In-Ga-Zn oxide (amorphous, 4:1:1 metal atomic ratio), In atom (neighbours O at 2.07, 2.08, 2.15 and 2.18 Å; nearest metal In at 3.16 Å; 1.89 Å from the defect) with the most spin in its sphere at an O vacancy with one H 4.0 Å away (charge 0; as H on metal; the missing O was bonded to 3 In and 1 Ga; the metals nearest to the vacant site are In at 1.8 Å, In at 1.9 Å, In at 2.5 Å, In at 3.3 Å and In at 3.4 Å); r²SCAN (remark: a learned potential made the glass; it may ionize in a larger cell; this form is never the stable one in HSE06); net s spin on the atom (in its PAW sphere): 0.057 electrons; net p spin on the atom (in its PAW sphere): 0.048 electrons; net d spin on the atom (in its PAW sphere): 0.011 electrons
In-Ga-Zn oxide (amorphous, 1:1:2 metal atomic ratio), Ga atom (neighbours O at 1.83, 1.83, 1.86 and 1.88 Å; nearest metal In at 3.18 Å; 7.27 Å from the defect) at an O vacancy (charge +1; the missing O was bonded to 2 Ga and 1 Zn; nearest metals Ga at 1.9 Å, Zn at 2.3 Å, Ga at 2.4 Å, Zn at 3.1 Å and Ga at 3.5 Å); r²SCAN (remark: a learned potential made the glass; this form is never the stable one in HSE06); net s spin on the atom (in its PAW sphere): 0.006 electrons; net p spin on the atom (in its PAW sphere): 0.008 electrons; net d spin on the atom (in its PAW sphere): 0.001 electrons
a-InGaZnO4 (cooling rate 270 K/ps), H atom (neighbours Ga at 1.66 Å (which has 2 O), In at 2.06 Å (4 O); nearest O at 2.54 and 2.75 Å) at an O vacancy holding one H (charge 0; as H on metal; the missing O was bonded to 1 In, 1 Ga and 1 Zn; nearest metals Ga at 1.3 Å, Zn at 2.2 Å, In at 2.3 Å, In at 3.1 Å and Ga at 3.5 Å); r²SCAN (remark: a learned potential made the glass; it may ionize in a larger cell; this form is never the stable one in HSE06); net s spin on the atom (in its PAW sphere): 0.055 electrons